DFT results

r²SCAN+rVV10 predicts that a shorted capacitor of polar (Pca21) Hf0.5Zr0.5O2 (001) between RuAl(110) electrodes (8 cation planes thick, ordered alloy, CsCl-type RuAl strained to fit the film, abrupt single-domain model, polarization counted from cubic fluorite, with 1/2 O added and 1/2 H added for each outermost cation at its top interface, polarized away from the top interface, at the interface that the polarization points toward) (remark: not checked against measurements; the film reconstructed here) has an areal density of contacts from the film's Zr to the electrode's Al of 6.3 per nm², a shortest length of contacts from the film's Zr to the electrode's Al of 2.79 Å, a mean length of contacts from the film's Zr to the electrode's Al of 3.04 Å, an areal density of contacts from the film's Hf to the electrode's Al of 6.3 per nm², a shortest length of contacts from the film's Hf to the electrode's Al of 2.82 Å and a mean length of contacts from the film's Hf to the electrode's Al of 3.18 Å.